1. (001) tetragonal SnGaMn surface (#139), film 12.2 angstroms in thickness: DFT (LDA) (remark: doubtful: it includes the strain energy of another functional's geometry) surface energy 1.10 J/m²
2. trigonal Co$_2$N (dicobalt nitride) (#162), (11$\bar{2}$0)-oriented surface, film 9.3 angstroms in thickness: DFT-PBEsol density of states within about 0.2 eV of the Fermi level 1.162 states/eV per atom, spin polarisation near the Fermi level -32.84 %, largest spin moment on one atom 0.898 μB